Within DFT (PBEsol), substitutional indium on the antimony site (InSb) in La5Ir2Sb (lanthanum iridium antimonide) (Fmmm, No. 69) (1 out of 4) is found to have a lattice parameter along the a axis of 11.35 Å, a unit cell dimension b of 11.36 Å, a unit-cell edge length c of 13.79 Å, a doped-site bond distance d_avg, averaged over the 10 nearest neighbours of 3.423 Å and an atomic volume change ΔΩ/Ω0 of 0.396 %.
Within r2SCAN meta-GGA, the (010) surface of V3W3Cr2 (Immm) (6.4 Å film) is found to have a work function Φ of 4.85 eV.
Substitutional cobalt on the silicon site (CoSi) in zinc silicate-V (Imma, No. 74) (1 out of 4) was studied in HSEsol, where its theoretical E_gap (HOMO-LUMO) equals 1.615 eV, its total magnetization of the cell equals 5 μ_B and its largest single-site spin moment (m_max) equals 3.170 μ_B.
Within HSE06 hybrid DFT, intermetallic La5ZnPb3 (P63/mcm, No. 193) is found to have a DOS near EF (about ±0.4 eV) of 0.852 states/eV per atom.